Computed values

Within r²SCAN molecular dynamics, one impact of a neutral 15 eV Ar atom on fluorinated (-111) facet of m-HfO2 carrying 18.3 F per nm² (incident along the normal, aimed at a point 0.1 Å from the highest Hf atom, on a line that passes 0.54 Å from F 1.8 Å above the top and 0.10 Å from Hf at the top, slab at 0 K) (remark: not checked against measurements; one trajectory, not a mean) is found to have a number of the slab's bonds left broken (between the atoms that remain, after relaxing) of 6 and a number of new bonds in the slab (between the atoms that remain, after relaxing) of 5.
An O atom (bonded to 3 In and 1 Ga; to 2 In and 1 Ga without the defect; 3.49 Å from the defect) at interstitial H (charge +1; as a hydroxyl; nearest metals Zn at 2.3 Å, In at 2.5 Å, Zn at 2.6 Å, In at 2.6 Å and In at 2.8 Å) in amorphous In-Ga-Zn oxide (In:Ga:Zn = 2:2:1) was studied in LAK on r²SCAN geometries (remark: such values missed their lab check; a learned potential made the glass), where its ¹⁷O C_Q equals -3.42 MHz.
The band of the up-and-down vibration of H bonded to three Mo (mixed with the in-plane vibration of H bonded to three Mo; one mode per cell) at the reacting site before the step Br* + H* → HBr (earlier: HBr dissociates at a bond to H) on uncovered (110) face of molybdenum (simulation cell of 1.1 nm²) was studied in PBEsol (remark: not checked against measurements), where its IR band intensity per simulation cell (electric field along the surface normal) equals 0.3 km/mol.
Within r²SCAN+rVV10, the reaction Zr* + 4 F* + 2 H2(g) → Zr vacancy + ZrH2F2(g) + 2 HF(g) at a top Zr atom (originally bonded to 6 F) on (100) crystal plane of beta-phase ZrF4, as a surface (cell area 1.54 nm²) (remark: this method missed its lab check on which materials etch) is found to have a ΔE_rxn per atom removed (overall reaction) of 8.08 eV.
Within r²SCAN+rVV10, the reaction [C4H9S]* + Ru(chd)(CO)3 → [C4H9S]Ru(chd)(CO)2* + CO (Ru(chd)(CO)3 = tricarbonyl(1,3-cyclohexadiene)ruthenium) at a full inhibitor layer of butanethiol (bound by BuSH → C4H9S* + ½ H2; 5.7 per nm²), less one molecule per cell, on clean (0001) facet of Ru (supercell area of 1.57 nm²) (remark: not checked against measurements; the top may be a constrained point on the way into the layer) is found to have a transition-state energy relative to the separated reactants of 2.85 eV.
Ca on In's site at the antiphase boundary on (110) in InP (indium phosphide) [F-43m, no. 216] (after shear displacement parallel to the boundary plane, starting from the ideal structure, defect charge q = -1) was studied in r2SCAN, where its Q_Bader(Ca), site nearest the fault plane equals 1.41 e, its shortest interatomic distance from Ca at the site adjacent to the fault plane (closest site) equals 2.695 angstrom, its Bader charge on Ca in the bulk-like region far from the fault equals 1.44 e and its shortest bond length of Ca in the bulk-like region away from the fault equals 2.725 angstrom.
monoclinic WP2 (crystal structure from r²SCAN, cell edges b, c, a in order of increasing length) was studied in PBEsol + Boltzmann transport with a constant mean free path (remark: the same calculation in r2SCAN missed its lab check; so anisotropic that a polycrystal's value can lie far from the mean), where its apparent Hall density at T = 295 K based on the magnitude of the average RH equals 2.29 ×10²² cm⁻³ and its Hall mobility at 295 K divided by the mean free path in nm equals 1.05 cm² V⁻¹ s⁻¹.
Within r²SCAN ΔSCF on r²SCAN+rVV10 geometries, an N atom (in C6H20HfN3O3Sn; bonded to 2 C, Sn and Hf) of the adsorbed product of the step Hf-O-H* + Sn(NMe2)4 → Hf-O-Sn(NMe2)3* + HNMe2 (earlier: HfCl4 binds at O-H and loses Cl as HCl, then H2O replaces the grafted group's Cl with OH, releasing HCl (three times)) on α-cristobalite SiO2(101) surface with 4.9 single silanol groups per nm² (adsorbed at an areal density of 0.61/nm²) (remark: its lab check passed, but had no case like this; the product may have lower forms) is found to have a N 1s binding energy (referenced to the vacuum level of the adsorbate-free surface, calibrated to one measured line) of 404.60 eV.
The etch step *W + *O → WO(g) (the W is an adatom, and takes O from the terrace) on W(110) whose terrace holds 0.9 O atoms per nm² (cell area 1.13 nm²) was studied in r²SCAN+rVV10 (remark: not checked against measurements; a higher saddle may lie on the way), where its Ea equals 1.37 eV and its reverse activation energy from the adsorbed products equals 0.56 eV.
the Σ25 (534)[11-2] symmetric tilt grain boundary in CsCl-type RhAl was studied in PBEsol (remark: not checked against measurements), where its GBE (grain boundary energy) equals 1.585 J/m^2.
Within ωB97X-D3(BJ), gaseous SbEtCl2⁻ (doublet, anion of: dichloro(ethyl)antimony) is found to have a zero-point vibrational energy of 1.826 eV.
MoNF* dissociation to MoF* and N* on β-Mo2N(001) (Mo/N termination) was studied in harmonic transition-state theory on optB88-vdW//rev-vdW-DF2 (remark: the same calculation in rev-vdW-DF2 missed its lab check on barriers; the surface itself rearranges), where its 200 °C forward rate constant, log10(k/s⁻¹) equals 3.3, its 300 °C forward rate constant, log10(k/s⁻¹) equals 5.0, its 400 °C forward rate constant, log10(k/s⁻¹) equals 6.2 and its log10 of the backward rate constant in site⁻¹ s⁻¹ at 300 °C and unit coverages equals 6.5.